According to rev-vdW-DF2, MoPtAl2 [P4/mmm] (biaxially strained by -3% in the (001) plane, cell otherwise fixed) has a lowest q = 0 optical phonon frequency ν_opt (minus sign if imaginary) of 126.1 cm⁻¹.
At the non-SCC DFTB (tight binding) level, SiC [P3m1] (-1.5% [11-20] uniaxial strain) shows a lowest q = 0 optical phonon frequency ν_opt (minus sign if imaginary) of 174.1 cm⁻¹.
At the HSE06 hybrid DFT level, CaLa2Ga3 [P4/mmm] shows a lowest q = 0 optical phonon frequency ν_opt (minus sign if imaginary) of 58.67 cm⁻¹.
At the HSE06 hybrid DFT level, LaTi2PdRh [I4mm] shows a lowest q = 0 optical phonon frequency ν_opt (minus sign if imaginary) of 101.8 cm⁻¹.
At the MACE-MPA-0 (machine-learned potential) level, ZrPd2Zn [I4/mmm] shows a lowest q = 0 optical phonon frequency ν_opt (minus sign if imaginary) of 118.6 cm⁻¹.
According to r2SCAN meta-GGA, CaYAg2Ge2 [P-3m1] has a lowest q = 0 optical phonon frequency ν_opt (minus sign if imaginary) of -47.84 cm⁻¹.
At the DFT (PBEsol) level, Y3CuIn2Al3 [P-62m] shows a lowest q = 0 optical phonon frequency ν_opt (minus sign if imaginary) of 88.72 cm⁻¹, a basal-plane resistivity due to electron-phonon scattering at room temperature of 31.76 uOhm cm, a ρc (phonon-limited, 300 K) of 61.78 uOhm cm, an e-ph coupling constant of 0.330 and an average distance an electron travels between collisions at room temperature of 5.862 nm.
According to DFT-LDA, K2LiAlH6 [Fm-3m] has a lowest q = 0 optical phonon frequency ν_opt (minus sign if imaginary) of 162.1 cm⁻¹, an average ε∞ of 3.819, a direction-averaged n(0) of 1.954 and a birefringence (ne − no) of 0.000.
At the PET-MAD-S 1.6 (machine-learned potential) level, BaPdP2 [Cmcm] shows a lowest q = 0 optical phonon frequency ν_opt (minus sign if imaginary) of -215.5 cm⁻¹.
According to DFT (PBEsol), CsBeBrCl2 [Cc] has a lowest q = 0 optical phonon frequency ν_opt (minus sign if imaginary) of 34.03 cm⁻¹, an average ε∞ of 2.689 and a direction-averaged n(0) of 1.640.
At the PET-OMat-S (machine-learned potential) level, MgHfZn [I4mm] shows a lowest q = 0 optical phonon frequency ν_opt (minus sign if imaginary) of 128.6 cm⁻¹.
At the PET-MAD-S 1.6 (machine-learned potential) level, BaAuIn3 [I4mm] shows a lowest q = 0 optical phonon frequency ν_opt (minus sign if imaginary) of 47.48 cm⁻¹.
At the MACE-MPA-0 (machine-learned potential) level, MnFeAl2 [P4/mmm] (biaxially strained by +2% in the (100) plane) shows a lowest q = 0 optical phonon frequency ν_opt (minus sign if imaginary) of 174.1 cm⁻¹.
At the DFT (PBEsol) level, InGa2N3 [P3m1] (using the InAl2N3 cell parameters) shows a lowest q = 0 optical phonon frequency ν_opt (minus sign if imaginary) of 50.91 cm⁻¹.
At the PET-MAD-S 1.6 (machine-learned potential) level, SrAg2P4 [I4/mmm] shows a lowest q = 0 optical phonon frequency ν_opt (minus sign if imaginary) of 25.59 cm⁻¹.
According to r2SCAN meta-GGA, ferroelectric LiTaO3 [R3c] (at 5 GPa) has a lowest q = 0 optical phonon frequency ν_opt (minus sign if imaginary) of 150.4 cm⁻¹, a lattice thermal conductivity (κxx + κyy + κzz)/3 at room temperature of 9.240 W/mK, a lattice thermal conductivity κ⊥ (normal to c) at room temperature of 8.206 W/mK, a κL along the c axis at room temperature of 11.31 W/mK and a mean κ_lat of the monoisotopic crystal at room temperature of 9.260 W/mK. As measured, LiTaO3 (R3c) at ambient pressure has a thermal conductivity of 4.2 W/(m K) (single crystal). As measured, LiTaO3 (trigonal, R3c) at ambient pressure has a thermal conductivity of 4.4 W/(m K).
According to optPBE-vdW, SrSbAsO6 [P312] has a lowest q = 0 optical phonon frequency ν_opt (minus sign if imaginary) of 127.3 cm⁻¹.
At the r2SCAN meta-GGA level, AuZn2AlTe4 [I-42m] (using the AgZn2AlTe4 cell parameters) shows a lowest q = 0 optical phonon frequency ν_opt (minus sign if imaginary) of 33.58 cm⁻¹.
At the r2SCAN meta-GGA level, Ba2InO3Br [P4/nmm] (biaxially strained by -1% in the (001) plane) shows a lowest q = 0 optical phonon frequency ν_opt (minus sign if imaginary) of 38.06 cm⁻¹, an average ε∞ of 3.955, a direction-averaged n(0) of 1.989 and a birefringence (ne − no) of -0.011.
At the HISS level, IrCo7 [Fm-3m] shows a lowest q = 0 optical phonon frequency ν_opt (minus sign if imaginary) of 64.41 cm⁻¹.
According to DFT (PBEsol), Au3Ge [Pm-3m] has a lowest q = 0 optical phonon frequency ν_opt (minus sign if imaginary) of 49.61 cm⁻¹.
At the HSE06 hybrid DFT level, B19 WIr (biaxially strained by -1.5% in the (100) plane) shows a lowest q = 0 optical phonon frequency ν_opt (minus sign if imaginary) of 75.56 cm⁻¹.
According to r2SCAN meta-GGA, Zn3SnS2Se2 [Cmmm] has a lowest q = 0 optical phonon frequency ν_opt (minus sign if imaginary) of -102.4 cm⁻¹.
At the BEEF-vdW level, Te2Se [P6_3mc] (under an applied pressure of 3 GPa) shows a lowest q = 0 optical phonon frequency ν_opt (minus sign if imaginary) of 27.24 cm⁻¹.